First-principles data

baddeleyite-type hafnia, Rh atom occupying a Hf lattice site, spin magnetic moments of 1 and 0 μB in charge states 0 and -1, respectively
functional: DD-r2SCAN
remark: such values missed their lab check
vertical emission energy for radiative electron capture at charge state 0: 3.54 eV
vertical photoionization energy for electron emission from charge state -1: 5.20 eV

ordered Hf₀.₅Zr₀.₅O₂ (Pc), W atom occupying a Hf lattice site, spin magnetic moments of 1 and 0 μB in charge states -5 and -6, respectively
functional: DD-r2SCAN
remark: one charge is never the lowest (negative U); the same atoms are lower as another defect; a lower electronic state was found; an unsure charge correction; the host also self-traps holes; such values missed their lab check
classical (Franck-Condon) emission energy for radiative hole capture at charge -6: 4.92 eV

diamond cubic silicon, Os at an interstitial site, spin magnetic moments of 1 and 2 μB in charge states +1 and 0, respectively
functional: HISS
remark: such values missed their lab check
vertical emission energy for radiative electron capture at charge state +1: 0.89 eV
vertical photoionization energy for electron emission from charge state 0: 0.94 eV
classical (Franck-Condon) emission energy for radiative hole capture at charge 0: 0.48 eV
vertical hole photoionization energy of the defect in charge state +1: 0.53 eV

monoclinic ZrO2 (P21/c), Te on O's site, on the O site with 3 Zr neighbours at a mean 2.09 Å, net spin 0 μB at charge +8 and 1 μB at charge +7
functional: DFT-HSE06
remark: it has rearranged away from the named sites; one charge is never the lowest (negative U); an unsure charge correction; such energies were too low in their lab check
vertical emission energy for radiative electron capture at charge state +8: 1.32 eV

zinc-blende GaAs (F-43m), Ti on Ga's site, net spin 1 μB at charge 0 and 2 μB at charge -1
functional: DD-r2SCAN
remark: such values missed their lab check
vertical emission energy for radiative electron capture at charge state 0: 0.13 eV
vertical photoionization energy for electron emission from charge state -1: 0.29 eV
classical (Franck-Condon) emission energy for radiative hole capture at charge -1: 1.05 eV
vertical hole photoionization energy of the defect in charge state 0: 1.22 eV

beta-silicon nitride (P6₃/m), Re atom occupying a Si lattice site, net magnetization 0 μB (q = -1), 1 μB (q = -2), metastable geometry for q = -1
functional: DFT-HSE06
remark: one charge is never the lowest (negative U); such energies were too low in their lab check
vertical emission energy for radiative electron capture at charge state -1: 2.32 eV
vertical photoionization energy for electron emission from charge state -2: 4.02 eV
classical (Franck-Condon) emission energy for radiative hole capture at charge -2: 1.75 eV
vertical hole photoionization energy of the defect in charge state -1: 3.45 eV

4H-SiC (P63mc), P on Si's site next to interstitial H, on the hexagonal site of Si, net spin 1 μB at charge +1 and 0 μB at charge 0, in a metastable form at charge +1
functional: DFT-HSE06
remark: one charge is never the lowest (negative U); such energies were too low in their lab check
vertical emission energy for radiative electron capture at charge state +1: 1.66 eV
vertical hole photoionization energy of the defect in charge state +1: 1.48 eV

low quartz (silica), P atom occupying an O lattice site, net magnetization 1 μB (q = +4), 0 μB (q = +3), metastable geometry for q = +4
functional: DFT-r2SCAN
remark: it has rearranged away from the named sites; one charge is never the lowest (negative U); an unsure charge correction; one charge would lose its carrier to a band; such energies were too low in their lab check
vertical emission energy for radiative electron capture at charge state +4: 4.00 eV
vertical hole photoionization energy of the defect in charge state +4: 2.61 eV

α-aluminum oxide (R3̄c), S atom occupying an O lattice site, spin magnetic moments of 1 and 0 μB in charge states +5 and +4, respectively
functional: DFT-HSE06
remark: it has rearranged away from the named sites; an unsure charge correction; such energies were too low in their lab check
vertical emission energy for radiative electron capture at charge state +5: 5.61 eV
vertical hole photoionization energy of the defect in charge state +5: 2.51 eV

hexagonal gallium nitride, Nb atom occupying a Ga lattice site, spin magnetic moments of 0 and 1 μB in charge states +2 and +1, respectively
functional: DFT-HSE06
remark: such energies were too low in their lab check
vertical emission energy for radiative electron capture at charge state +2: 0.20 eV
vertical photoionization energy for electron emission from charge state +1: 1.52 eV
classical (Franck-Condon) emission energy for radiative hole capture at charge +1: 1.69 eV
vertical hole photoionization energy of the defect in charge state +2: 3.01 eV

wurtzite AlN (P63mc), Ru on Al's site, net spin 1 μB at charge 0 and 2 μB at charge -1
functional: DD-r2SCAN
remark: the spin is unsure; such values missed their lab check
vertical emission energy for radiative electron capture at charge state 0: 1.98 eV
vertical photoionization energy for electron emission from charge state -1: 3.46 eV
classical (Franck-Condon) emission energy for radiative hole capture at charge -1: 3.19 eV
vertical hole photoionization energy of the defect in charge state 0: 4.67 eV

bixbyite indium(III) oxide (Ia3̄), Cu atom occupying an In lattice site, In site surrounded by 6 O atoms averaging 2.19 Å away, m_tot(q = 0) = 2 μB, m_tot(q = -1) = 1 μB, q = 0 not in its ground-state configuration
functional: DD-r2SCAN
remark: such values missed their lab check
vertical emission energy for radiative electron capture at charge state 0: 0.62 eV
vertical photoionization energy for electron emission from charge state -1: 2.62 eV